DFT results

Crystal, Space group, Method, Result
MoSnF6, C2/m, r2SCAN+U, θCW 0.072 K
CH5ClN6, P21/c, DFT-HSE06, calculated minimum direct energy gap 5.47 eV; calculated E_gap with SO coupling 5.47 eV
VMn2Se3, P21/m, r2SCAN+rVV10, shear modulus 16.3 GPa; Young's modulus E 40.8 GPa; Poisson's ratio 0.25; ρ_calc 5.15 g/cm³; bulk modulus (K) 23.2 GPa; AU 2.0
Ba2MnInS5, Cmc21, r2SCAN+rVV10, cell volume per atom 25 Å^3/atom
V3CuO8, P-1, DFT-r2SCAN, effective density of states in the valence band at 300 K 1.3e+20 cm⁻³; separation of the two highest valence bands in the VBM spin channel 1.07 eV; separation of the valence-band edges of the two spin channels 0.88 eV
IrAlLaO6, P-31c, DFT-r2SCAN, m*_DOS (electrons) 3.4 m_e; 300 K effective density of conduction-band states NC 1.6e+20 cm⁻³; E(next same-spin CB) − E(lowest CB) 0.00 eV; hole effective mass mh* 3.5 m_e; mh* (DOS) 4.9 m_e; effective density of states in the valence band at 300 K 2.7e+20 cm⁻³
Mg4AgSn, C2/c, DFT-r2SCAN, electronic density of states N(EF) with SO coupling 0.34 per eV per atom
SrTeO4, C2/c, r2SCAN + SOC, SOC-induced valence-band spin splitting 0.00 meV; valence-band spin-splitting strength αv 0.00 eV Å; conduction-band spin splitting Δc 0.00 meV; conduction-band spin-splitting constant α 0.00 eV Å
SnTe2S6, C2/m, r2SCAN+rVV10 shifted to the HSE06 gap, calculated absorption onset energy minus bandgap 0.29 eV; direct absorption onset at α = 10 μm⁻¹ 2.15 eV; 589 nm absorption coefficient due to k-conserving transitions 7.5 per μm; ideal solar conversion efficiency of a 0.5 micron thick PV cell without phonon-assisted absorption 23.9 %
TbPbRbBr6, P-31c, r2SCAN+rVV10 shifted to the HSE06 gap, ordinary refractive index at 589 nm 1.93; RI at 589 nm (along c) 1.88
ZnTl2SiTe4, I-42m, r2SCAN+rVV10 shifted to the HSE06 gap, calculated absorption onset energy minus bandgap 0.62 eV; direct absorption onset at α = 10 μm⁻¹ 1.94 eV; 589 nm absorption coefficient due to k-conserving transitions 17 per μm; ideal solar conversion efficiency of a 0.5 micron thick PV cell without phonon-assisted absorption 17.0 %
BaSr3Mn4O12, P-6m2, r2SCAN+U, 11 component of the elastic stiffness tensor in Voigt notation 250 GPa; 12 component of the elastic stiffness tensor in Voigt notation 83.1 GPa; 13 component of the elastic stiffness tensor in Voigt notation 63.2 GPa; 33 component of the elastic stiffness tensor in Voigt notation 309 GPa; 44 component of the elastic stiffness tensor in Voigt notation 61.7 GPa